Computed values

crystal; symmetry; functional; result
C3H10Cd2N2Se2; Cmc21; r2SCAN+SOC; "SOC-induced valence-band spin splitting 19 meV; α (VB spin splitting) 0.30 eV Å; conduction band spin-splitting energy 0.00 meV"
FrTa(PO₄)₂; C2/m; r2SCAN+SOC; "SOC-induced valence-band spin splitting 0.00 meV; α (VB spin splitting) 0.00 eV Å; conduction band spin-splitting energy 0.00 meV; spin-splitting coefficient α for conduction electrons 0.00 eV Å"
K₄U₅O₁₅(TeO₃)₂; P-1; r2SCAN+SOC; "SOC-induced valence-band spin splitting 0.00 meV; α (VB spin splitting) 0.00 eV Å; conduction band spin-splitting energy 0.00 meV; spin-splitting coefficient α for conduction electrons 0.00 eV Å"
Na₃Sc₃SnO₈; R-3m; r2SCAN+SOC; "SOC-induced valence-band spin splitting 0.00 meV; α (VB spin splitting) 0.00 eV Å; conduction band spin-splitting energy 0.00 meV; spin-splitting coefficient α for conduction electrons 0.00 eV Å"
C₁₇H₁₆O₄; P1; r2SCAN+SOC; "SOC-induced valence-band spin splitting 0.00 meV; conduction band spin-splitting energy 0.00 meV"
SrAg₂Te₂; C2/c; r2SCAN+SOC; "SOC-induced valence-band spin splitting 0.00 meV; α (VB spin splitting) 0.00 eV Å; conduction band spin-splitting energy 0.00 meV; spin-splitting coefficient α for conduction electrons 0.00 eV Å"
Sr2HfO4; P42/ncm; r2SCAN+SOC; "SOC-induced valence-band spin splitting 0.00 meV; α (VB spin splitting) 0.00 eV Å; conduction band spin-splitting energy 0.00 meV; spin-splitting coefficient α for conduction electrons 0.00 eV Å"
LiTaO₂; P6₃/mmc; r2SCAN+SOC; "SOC-induced valence-band spin splitting 0.00 meV; α (VB spin splitting) 0.00 eV Å; conduction band spin-splitting energy 0.00 meV; spin-splitting coefficient α for conduction electrons 0.00 eV Å"
BaCa2In6O12; P-6; r2SCAN+SOC; "SOC-induced valence-band spin splitting 0.00 meV; conduction band spin-splitting energy 0.00 meV"
RbThSe2F; P21/m; r2SCAN+SOC; "SOC-induced valence-band spin splitting 0.00 meV; α (VB spin splitting) 0.00 eV Å; conduction band spin-splitting energy 0.00 meV; spin-splitting coefficient α for conduction electrons 0.00 eV Å"
(NH₄)₄P₂O₇; C2/c; r2SCAN+SOC; "SOC-induced valence-band spin splitting 0.00 meV; α (VB spin splitting) 0.00 eV Å; conduction band spin-splitting energy 0.00 meV; spin-splitting coefficient α for conduction electrons 0.00 eV Å"
tetragonal LiNH₂; -; r2SCAN+SOC; "SOC-induced valence-band spin splitting 0.00 meV; conduction band spin-splitting energy 0.00 meV"
BaMgCdCl₆; P-31c; r2SCAN+SOC; "SOC-induced valence-band spin splitting 0.00 meV; α (VB spin splitting) 0.00 eV Å; conduction band spin-splitting energy 0.00 meV; spin-splitting coefficient α for conduction electrons 0.00 eV Å"
HfTeSe₄; P2/m; r2SCAN+SOC; "SOC-induced valence-band spin splitting 0.00 meV; α (VB spin splitting) 0.00 eV Å; conduction band spin-splitting energy 0.00 meV; spin-splitting coefficient α for conduction electrons 0.00 eV Å"
SiTe₂; Ibam; r2SCAN+SOC; "SOC-induced valence-band spin splitting 0.00 meV; α (VB spin splitting) 0.00 eV Å; conduction band spin-splitting energy 0.00 meV; spin-splitting coefficient α for conduction electrons 0.00 eV Å"